B2GP-PLYP-D3(BJ)//ωB97X-D3(BJ) gives the gas-phase dissociative ionization e⁻ + InMe(vinyl) → InMe + C2H3⁺ + 2 e⁻ (remark: not checked against measurements) a reaction threshold energy from thermochemistry at 0 K of 9.99 eV.

PBE0-D3(BJ)//ωB97X-D3(BJ) predicts that the gas-phase dissociative ionization e⁻ + GaCl3(PMe3) → GaCl3 + PMe3⁺ + 2 e⁻ (remark: not checked against measurements) has a reaction threshold energy from thermochemistry at 0 K of 9.23 eV.

B2GP-PLYP-D3(BJ)//ωB97X-D3(BJ) predicts that the gas-phase dissociative electron attachment e⁻ + Sn(nBu)Cl2 → Sn(nBu)Cl⁻ + Cl (remark: not checked against measurements) has a reaction threshold energy from thermochemistry at 0 K of 1.31 eV.

ωB97M-V//ωB97X-D3(BJ) gives e + InBr2 → Br + InBr+ + 2e (dissociative ionization, gas phase) (remark: not checked against measurements) a reaction threshold energy from thermochemistry at 0 K of 10.60 eV.

CCSD(T)//ωB97X-D3(BJ) gives the gas-phase dissociative electron attachment e⁻ + OsBr3 → OsBr2⁻ + Br (remark: not checked against measurements) a reaction threshold energy from thermochemistry at 0 K of -0.36 eV.

PBE0-D3(BJ)//ωB97X-D3(BJ) gives e + NH2OH → H + H2NO+ + 2e (dissociative ionization, gas phase) (parent molecule: hydroxylamine) a reaction threshold energy from thermochemistry at 0 K of 12.30 eV.

PBE0-D3(BJ)//ωB97X-D3(BJ) gives the gas-phase dissociative ionization e⁻ + Sn(OH)(acac) → Sn(acac)⁺ + OH + 2 e⁻ (acac: acetylacetonato) (remark: not checked against measurements) a reaction threshold energy from thermochemistry at 0 K of 9.55 eV.

CCSD(T)//ωB97X-D3(BJ) predicts that the reaction CoHCl(g) + e⁻ → CoCl⁻(g) + H(g) (remark: not checked against measurements) has a reaction threshold energy from thermochemistry at 0 K of 1.28 eV.

PBE0-D3(BJ)//ωB97X-D3(BJ) gives the gas-phase dissociative ionization e⁻ + HNEtMe → NEtMe + H⁺ + 2 e⁻ (parent molecule: ethylmethylamine) a reaction threshold energy from thermochemistry at 0 K of 17.41 eV.

B2GP-PLYP-D3(BJ)//ωB97X-D3(BJ) gives the gas-phase dissociative ionization e⁻ + Si(nBu)F3 → Si(nBu)F2 + F⁺ + 2 e⁻ (remark: not checked against measurements) a reaction threshold energy from thermochemistry at 0 K of 24.36 eV.

ωB97M-V//ωB97X-D3(BJ) predicts that the gas-phase dissociative ionization e⁻ + FeCl3 → FeCl2 + Cl⁺ + 2 e⁻ (remark: not checked against measurements) has a reaction threshold energy from thermochemistry at 0 K of 15.13 eV.

r2SCAN-D4//ωB97X-D3(BJ) gives the gas-phase ion-pair formation e⁻ + Si(CH2tBu)Cl3 → Si(CH2tBu)Cl2⁺ + Cl⁻ + e⁻ (remark: not checked against measurements) a reaction threshold energy from thermochemistry at 0 K of 7.98 eV.

B2GP-PLYP-D3(BJ)//ωB97X-D3(BJ) gives the gas-phase dissociative electron attachment e⁻ + ZnEt2(OH2) → ZnEt(OH2) + C2H5⁻ (remark: not checked against measurements) a reaction threshold energy from thermochemistry at 0 K of 3.18 eV.

PBE0-D3(BJ)//ωB97X-D3(BJ) predicts that the gas-phase dissociative electron attachment e⁻ + InCl2(PH3) → InCl(PH3)⁻ + Cl (remark: not checked against measurements) has a reaction threshold energy from thermochemistry at 0 K of 1.75 eV.

r2SCAN-D4//ωB97X-D3(BJ) predicts that the gas-phase ion-pair formation e⁻ + HfFCl3 → HfCl3⁺ + F⁻ + e⁻ (remark: not checked against measurements) has a reaction threshold energy from thermochemistry at 0 K of 11.35 eV.

ωB97M-V//ωB97X-D3(BJ) predicts that the Ge(GeH3)Cl2 + Cl⁻ channel of DEA to gaseous Ge(GeH3)Cl3 (remark: not checked against measurements) has a reaction threshold energy from thermochemistry at 0 K of 0.25 eV.

PBE0-D3(BJ)//ωB97X-D3(BJ) predicts that the gas-phase dissociative electron attachment e⁻ + Mo(MeCp)(CO)(NO) → Mo(CO)(NO) + MeCp⁻ (remark: not checked against measurements; the double hybrid and the other functionals disagree; a ground state's spin is unsure) has a reaction threshold energy from thermochemistry at 0 K of 2.85 eV.

ωB97M-V//ωB97X-D3(BJ) gives e + TaCl3Br → Cl + TaCl2Br+ + 2e (dissociative ionization, gas phase) (remark: not checked against measurements) a reaction threshold energy from thermochemistry at 0 K of 11.91 eV.

B2GP-PLYP-D3(BJ)//ωB97X-D3(BJ) gives the gas-phase dissociative ionization e⁻ + Zr(NH2)3(NMe2) → Zr(NH2)2(NMe2)⁺ + NH2 + 2 e⁻ (remark: not checked against measurements) a reaction threshold energy from thermochemistry at 0 K of 9.72 eV.

PBE0-D3(BJ)//ωB97X-D3(BJ) predicts that Ir⁺ production in the gas phase through e⁻ + IrH → Ir⁺ + H + 2e⁻ (remark: not checked against measurements; includes a large, rough spin-orbit shift; a ground state's spin is unsure) has a reaction threshold energy from thermochemistry at 0 K of 11.82 eV.

r2SCAN-D4//ωB97X-D3(BJ) predicts that the gas-phase dissociative ionization e⁻ + MgH(OEt) → MgH + OEt⁺ (rearranged) + 2 e⁻ (remark: not checked against measurements) has a reaction threshold energy from thermochemistry at 0 K of 10.29 eV.

r2SCAN-D4//ωB97X-D3(BJ) predicts that the gas-phase dissociative ionization e⁻ + Zn(OH)(hfac) → Zn(hfac) + OH⁺ + 2 e⁻ (hfac: hexafluoroacetylacetonato) (remark: not checked against measurements) has a reaction threshold energy from thermochemistry at 0 K of 16.98 eV.

B2GP-PLYP-D3(BJ)//ωB97X-D3(BJ) gives the gas-phase dissociative electron attachment e⁻ + Hacac → CH3C(O)CHC(CH2)OH⁻ + H (parent molecule: acetylacetone (enol)) (remark: not checked against measurements) a reaction threshold energy from thermochemistry at 0 K of 1.76 eV.

ωB97M-V//ωB97X-D3(BJ) predicts that the gas-phase ion-pair formation e⁻ + GeMe3(StBu) → GeMe3⁺ + StBu⁻ + e⁻ (remark: not checked against measurements) has a reaction threshold energy from thermochemistry at 0 K of 7.59 eV.

ωB97M-V//ωB97X-D3(BJ) gives the gas-phase dissociative ionization e⁻ + SiCl2(SMe2) → SiCl2⁺ + Me2S + 2 e⁻ (remark: not checked against measurements) a reaction threshold energy from thermochemistry at 0 K of 10.34 eV.

r2SCAN-D4//ωB97X-D3(BJ) predicts that the gas-phase dissociative ionization e⁻ + Ni(CO)(PMe3) → Ni(CO)⁺ + PMe3 + 2 e⁻ (remark: not checked against measurements; the double hybrid and the other functionals disagree) has a reaction threshold energy from thermochemistry at 0 K of 10.18 eV.

ωB97M-V//ωB97X-D3(BJ) gives the gas-phase dissociative ionization e⁻ + SnMe2I → SnMeI + CH3⁺ + 2 e⁻ (remark: not checked against measurements) a reaction threshold energy from thermochemistry at 0 K of 11.15 eV.

r2SCAN-D4//ωB97X-D3(BJ) gives the Rh(CO)2 + Br⁻ channel of DEA to gaseous RhBr(CO)2 (remark: not checked against measurements) a reaction threshold energy from thermochemistry at 0 K of 0.01 eV.

ωB97M-V//ωB97X-D3(BJ) gives the gas-phase dissociative ionization e⁻ + ZnMe2(OMe2) → ZnMe(OMe2)⁺ + CH3 + 2 e⁻ (remark: not checked against measurements) a reaction threshold energy from thermochemistry at 0 K of 8.40 eV.

B2GP-PLYP-D3(BJ)//ωB97X-D3(BJ) gives the gas-phase dissociative electron attachment e⁻ + InMe3(CO) → InMe2(CO) + CH3⁻ (remark: not checked against measurements) a reaction threshold energy from thermochemistry at 0 K of 2.73 eV.

r2SCAN-D4//ωB97X-D3(BJ) gives the gas-phase dissociative ionization e⁻ + BiI2 → BiI⁺ + I + 2 e⁻ (remark: not checked against measurements) a reaction threshold energy from thermochemistry at 0 K of 9.61 eV.

PBE0-D3(BJ)//ωB97X-D3(BJ) predicts that the gas-phase dissociative electron attachment e⁻ + Hf(OMe)4(NHMe2) → Hf(OMe)3(NHMe2) + OCH3⁻ (remark: not checked against measurements) has a reaction threshold energy from thermochemistry at 0 K of 3.52 eV.